{"compound": "RhCl(ads) on CO-precovered Rh(111) with a CO areal density of 6.0 × 10^14 cm⁻²", "system": "periodic surface cell of 1.01 square nanometres", "method": "optB88-vdW//rev-vdW-DF2", "remark": "the same calculation in rev-vdW-DF2 missed its lab check on clean surfaces", "formation energy (against Rh(s), HCl(g) and H2(g)) [eV]": -0.02, "change in adsorption energy from the clean surface (positive if weaker) [eV]": -0.14}
{"compound": "atomic H adsorbate on the Si termination of IrSi(011) (b < a < c)", "method": "optB88-vdW//rev-vdW-DF2", "remark": "the same calculation in rev-vdW-DF2 missed its lab check", "formation energy (against H2(g)) [eV]": -0.29}
{"compound": "cyclo[CCH2CH2CCHCH2CH2CH] surface species on iridium (211)", "method": "r2SCAN+rVV10//rev-vdW-DF2", "remark": "the same calculation in rev-vdW-DF2 missed its lab check", "formation energy (against CH4(g) and H2(g)) [eV]": 6.32}
{"compound": "CH2CN on N/Ti-terminated TiN(100)", "method": "optB88-vdW//rev-vdW-DF2", "remark": "the same calculation in rev-vdW-DF2 missed its lab check", "formation energy (against CH4(g), NH3(g) and H2(g)) [eV]": 2.34}
{"compound": "Ni(iPr-amd) adsorbed on Al/Ni-terminated NiAl(110)", "system": "iPr-amd: N,N'-diisopropylacetamidinate", "method": "rev-vdW-DF2", "remark": "this method missed its lab check", "formation energy (against Ni(s), CH4(g), NH3(g) and H2(g)) [eV]": 6.10}
{"compound": "N on O's site in amorphous In-Ga-Zn oxide (In:Ga:Zn = 1:4:1)", "system": "at an O site originally bonded to Ga at 1.81 Å, Ga at 1.93 Å, Ga at 1.94 Å, Fermi level at the conduction band minimum, against ½N2 and ½O2", "method": "DD-PBE0", "remark": "a learned potential made the glass; not checked against measurements, and a related check on crystals missed; a single hole may be bound too weakly; one site in one model", "formation energy (charge 0) [eV]": 4.69}
{"compound": "BO on the Si-terminated (10-12) surface of TaSi2", "method": "optB88-vdW//rev-vdW-DF2", "remark": "the same calculation in rev-vdW-DF2 missed its lab check", "formation energy (against BH3(g), H2O(g) and H2(g)) [eV]": -1.77}
{"compound": "Cl_O defect in a-In-Ga-Zn-O with a cation ratio of In:Ga:Zn = 3:2:1", "system": "O site, original bond lengths Ga–O 1.89 Å, Zn–O 1.94 Å, In–O 2.18 and 2.49 Å, E_F at the CBM, referenced to ½Cl2 and ½O2", "method": "HSE06 (relaxed in HSE06)", "remark": "a learned potential made the glass; not checked against measurements; one site in one model", "formation energy (charge +1) [eV]": 2.01, "formation energy (charge -1) [eV]": 4.52}